Task: estimate the r2SCAN+rVV10 result for an O atom (in C6H15O3Si; bonded to C and Si, and to Al of the surface) of reacted Si(OEt)4 (split into C6H15O3Si (on Al and Ru) and C2H5O (on Al and Ru)) on bare (110) face of RuAl (1.00 nm⁻² coverage) (remark: other products may be lower).
Answer: bond length d(O-C) 1.44 Å, bond length d(O-Si) 1.72 Å, length of the O-Al bond to the substrate 2.02 Å and perpendicular height above the outermost heavy atom of the adsorbate-free substrate 2.1 Å

Task: estimate the PBE0-D3(BJ)//ωB97X-D3(BJ) result for gaseous GaHI (name: hydridoiodogallium) (remark: not checked against measurements; probably a little low, as the bonds to iodine come out too short).
Answer: E(neutral) − E(anion) with both at the neutral equilibrium geometry 1.47 eV and VDE (anion) 2.45 eV

Q: What does HSE06 give for N on Si's site in β-Si3N4 in P63/m (charge -2, spin 1/2, about C1 symmetry, nucleus: N with 1 N at 1.42 Å and 2 Si at 1.75 to 1.78 Å, 1.42 Å from the atom with the most spin)?
A: The p-orbital spin population in the atom's PAW sphere is 0.077 electrons.

Task: estimate the HSE06 on r2SCAN geometries result for an additional thallium atom in the amorphous Si3N4 matrix (total charge +1, EF halfway between the band edges, sample mean over cells with the metal at each cell's lowest-energy site) (remark: not checked against measurements; a learned potential made the glass; the guest binds to a flaw of the glass in some cells; the glass settled further in some cells).
Answer: solution energy relative to a free Tl atom -0.38 eV

Task: estimate the HSE06 on r2SCAN geometries result for an O atom (bonded to 2 In and 1 Ga; 2.79 Å from the defect) at an O vacancy holding one H (charge +1; as H on metal; the missing O was bonded to 3 In and 1 Ga; nearest metals Ga at 1.9 Å, In at 2.2 Å, In at 2.4 Å, In at 2.6 Å and Zn at 3.3 Å) in low-density amorphous InGaZnO4 (5.53 g/cm³) (remark: such values missed their lab check; a learned potential made the glass; includes a lasting rearrangement of the glass; the sign means little, as η is near 1).
Answer: ¹⁷O quadrupole coupling C_Q (eQV_zz/h) 4.59 MHz

Task: estimate the r2SCAN+rVV10 result for a single Mo adatom on Mo(110) with Ag in a quarter of its top layer (remark: the added element's arrangement is assumed).
Answer: adatom–Mo bond length (shortest) at the lowest-barrier diffusion transition state 2.22 Å, perpendicular height at the transition state for the most favourable hop, referenced to the clean surface's highest atom 1.65 Å, Bader charge at the transition state for the most favourable hop 0.18 e and absolute value of the Hirshfeld-projected spin moment on the adatom, easiest-hop TS 2.45 Bohr magnetons

Task: estimate the DD-PBE0 result for nitrogen substituting for oxygen in amorphous In2O3 (former O site (4 × In, originally 2.10, 2.18, 2.21, 2.22 Å), EF at CB edge, vs. 1/2 N2 and 1/2 O2) (remark: a learned potential made the glass; not checked against measurements, and a related check on crystals missed; a single hole may be bound too weakly; one site in one model).
Answer: formation energy of the defect in the 0 charge state 4.69 eV

Task: estimate the r2SCAN + T-matrix result for a Ce_Al center in aluminium nitride (AlN) (defect charge of +1) (remark: not checked against measurements; the defect's scattering is probably a little low; a weak resonance can come from the cell's size).
Answer: resonant frequency of phonon–defect scattering 2.6 THz

Task: estimate the PBEsol on HSE06 geometries result for the model's 16 Al atoms bonded to five O in the amorphous Al2O3 in a stack of Al2O3 on the As-terminated In0.5Ga0.5As(001) surface (remark: atoms' shifts narrowly missed their lab check; one small model of the interface; the alloy is an ordered stand-in; the frozen core made Al's shifts 12% off in test molecules).
Answer: mean Al 2p chemical shift (initial state) from the average binding energy in the bulk-like region of the amorphous Al2O3 -0.04 eV, minimum initial-state Al 2p core-level shift relative to the mean line inside the amorphous Al2O3 -0.67 eV and highest initial-state Al 2p CLS from the average line in the interior of the amorphous Al2O3 0.67 eV

Q: What does GGA-PBEsol give for a 3-atom Ir cluster on TiN(111), with a full layer of O in the places of the next N, and H on one O in three (lowest form found, unreacted with the surface) (remark: the same calculation in r2SCAN+rVV10 missed its lab check; rests on an intact structure that is metastable against reacting with the surface; an idealized termination)?
A: The formation energy per atom with respect to bulk metal is 4.06 eV and the mean adsorption energy per atom relative to free atoms (positive = exothermic) is 4.31 eV.

Q: What does ωB97X-D3(BJ) give for the post-reaction complex of the ligand exchange Ta(CH3)3Cl2 + AlH3 → TaH(CH3)2Cl2 + AlH2(CH3) in the gas phase (spin multiplicity 1)?
A: The relative entropy at 298 K and 1 bar (vs. separated reactants) is -145.6 J/(mol K), the r_Ta–Al (extra reactant–reactant bond) is 2.98 Å, the Mayer bond order for the additional inter-reactant Ta-Al bond is 0.29, the r_Ta–H (extra reactant–reactant bond) is 1.86 Å, the Mayer bond order for the additional inter-reactant Ta-H bond is 0.55 and the r_Cl–Al (extra reactant–reactant bond) is 2.26 Å.

Task: estimate the r2SCAN+rVV10//rev-vdW-DF2 result for the dissociation step *AlH(CH3)2 → *AlH(CH3) + *CH3 on the (111) facet of Al3Sc terminated by both Al and Sc (remark: this method puts whole depositions too far uphill).
Answer: energy of reaction with all species adsorbed separately -0.18 eV

Task: estimate the rev-vdW-DF2 result for the surface reaction Mo(OH)N(ads) → MoON(ads) + H(ads) on the Mo/N-terminated (001) plane of β-Mo2N.
Answer: TS O···H distance (bond cleavage) 1.34 Å, rigid-slab imaginary frequency at the first-order saddle point, given as a positive number 1487 cm⁻¹, net atomic Bader charges summed over the adsorbate in the transition state -1.04 e and ZPE correction to Ea,fwd -0.19 eV

Task: estimate the ωB97M-V//ωB97X-D3(BJ) result for gaseous GaH2(NH2) (name: amidodihydridogallium) (remark: the ion is at best metastable).
Answer: Ga 4p weight in the excess-electron MO of the relaxed anion 63 %, Ga 4s weight in the excess-electron MO of the relaxed anion 13 %, N 2p weight in the excess-electron MO of the relaxed anion 10 %, H 1s weight in the excess-electron MO of the relaxed anion 6 %, portion of the geometry-optimised anion's extra-electron orbital falling outside the shells occupied in the free atoms 7 % and excess-electron orbital RMS radius (optimised anion) 2.3 Å

Task: estimate the B3LYP-D4/C-PCM result for the first transition state in the aqueous cleavage of the Ga-O bond of Ga(OH)2(H2O)-OGa(OH)2(H2O) (a cluster model of Ga2O3) by Cl⁻ (3 further explicit waters, etchant at 1 mol/L, a path on which the metal first binds the new group; at this point: Ga-Cl forms and H transfer).
Answer: Ga–O(leaving group) distance 1.950 Å, magnitude of the imaginary wavenumber 144 cm⁻¹, Ga···Cl distance for the bond being formed 2.692 Å and angle θ between the incipient bond and the bond to the leaving group (LG) 80 deg

Q: What does r2SCAN+rVV10 give for a shorted capacitor of polar (Pca21) Hf0.5Zr0.5O2 (001) between Nb-ended NbN(111) electrodes (8 cation planes thick, ordered alloy, rock-salt NbN strained to fit the film, abrupt single-domain model, polarization counted from cubic fluorite) (remark: not checked against measurements)?
A: The average out-of-plane polar displacement of cations relative to anions in the bulk is 0.29 Å.

Task: estimate the r2SCAN-D4//ωB97X-D3(BJ) result for electron-impact cracking of BCl2(O2CH) gas to BCl(O2CH)⁺ + Cl + 2e⁻ (remark: not checked against measurements).
Answer: thermodynamic threshold energy at 0 K 11.97 eV

Q: What does optB88-vdW//r2SCAN+rVV10 give for the reaction HfCl4 → HfCl3* + Cl* at a full inhibitor layer of methanethiol (bound by MeSH → CH3S* + ½ H2; 8.1 per nm²) on clean tungsten (110) surface (supercell area of 1.48 nm²) (remark: not checked against measurements; other bonds change too; the inhibitors move aside, over an unknown barrier)?
A: The TS energy relative to separated reactants is -0.78 eV and the shift of the transition-state energy by the inhibitor, inhibited less uninhibited surface, each at its best site is 1.67 eV.

Q: What does r2SCAN+rVV10 give for Zr(NMe2)4 adsorbed on amorphous Al2O3 with 7.2 F per nm² (adsorbed without dissociation, 0.45/nm²) (remark: one small patch, and a learned potential made the glass; the surface is metastable, as it has a lower form; a bond of the surface opens)?
A: The shortest bond from adsorbate Zr to surface F is 2.30 Å, the shortest bond from adsorbate N to surface Al is 1.94 Å, the maximum change in Zr–N bond length upon adsorption is 0.295 Å, the maximum change in C–N bond length upon adsorption is 0.037 Å and the maximum change in C–H bond length upon adsorption is -0.012 Å.

Q: What does r2SCAN+rVV10 on rescaled rev-vdW-DF2 geometries give for one As atom filling a single Ta vacancy 1.3 Å beneath the Al-terminated (110) facet of Al3Ta (arsenic relaxes away from the ideal site) (remark: the same calculation in rev-vdW-DF2 missed its lab check on pure metals)?
A: The E_subst for As replacing Ta, with μ(As) = E(AsH3, gas) − (3/2)E(H2, gas) and μ(Ta) = E(solid Ta) per atom is 1.39 eV and the segregation energy relative to the equivalent site 4.0 Å below the surface (negative if this site is favored) is -0.61 eV.

Q: What does one-shot HSE06 on r2SCAN+rVV10 orbitals and geometries give for a substrate-free HfO2 film with a thickness of 8 cation layers, cut parallel to the (101) plane of the polar Pca21 crystal (polar axis c, with 1 × (3 O replaced by 2 N) on each face per 36 Å² cell, faces named by its polarization as cut) (remark: not checked against measurements; the film left that phase as it relaxed, and what it became depends on the search; the k-mesh can miss a band edge)?
A: The ionisation energy of the positively polarised face is 6.07 eV, the IE of the P⁻ face is 6.06 eV, the P+ surface electron affinity is 1.21 eV, the depth of the conduction band minimum below the vacuum level of the negative polar face is 1.21 eV and the calculated bandgap (counting any surface states) is 4.86 eV.

Q: What does LAK on r2SCAN geometries give for a Ga atom (bonded to 5 O at 1.88 to 2.06 Å) in amorphous ternary oxide containing indium and gallium in a mole ratio of 1 to 5 (defect-free, melt-quenched sample 1) (remark: such values missed their lab check; a learned potential made the glass)?
A: The ⁷¹Ga C_Q is -15.7 MHz.

Q: What does r2SCAN-D4//ωB97X-D3(BJ) give for the reactant complex of the gas-phase protolysis Ir(Me-amd)(CO)2 + N2H4 → Ir(NH2NH)(CO)2 + HMe-amd (singlet; HMe-amd: N,N'-dimethylacetamidine, Me-amd: N,N'-dimethylacetamidinate) (remark: not checked against measurements)?
A: The enthalpy relative to the separated reactants at 298 K is -26.5 kJ mol⁻¹.

Q: What does optB88-vdW//r2SCAN+rVV10 give for the reaction Si-H* + GeCl4 → Si-GeCl3* + HCl on dimerized Si(100)-(2×1) surface saturated with one H atom per dimer atom (supercell area of 1.18 nm²) (remark: r2SCAN+rVV10 missed its lab check on barriers; other bonds change too)?
A: The barrier height measured from the adsorbed state is 1.49 eV and the TS energy relative to separated reactants is 1.04 eV.